Calculated properties

orthorhombic Al5Pd2La (Immm) / r2SCAN / L* (CIELAB colour) 81 / a* -2 / b* (CIELAB color) 1 / C* (CIELAB color) 2
MgPt4Al3 (Pmma) / r2SCAN / L* (CIELAB colour) 81 / a* 1 / b* (CIELAB color) 5 / C* (CIELAB color) 5
rhombohedral CoBiS2 (R-3m) / r2SCAN / L* (CIELAB colour) 76 / a* 3 / b* (CIELAB color) -5 / C* (CIELAB color) 6
tetragonal ZnTi2ScC (P4/mmm) / r2SCAN / L* (CIELAB colour) 76 / a* 0.00 / b* (CIELAB color) -1 / C* (CIELAB color) 1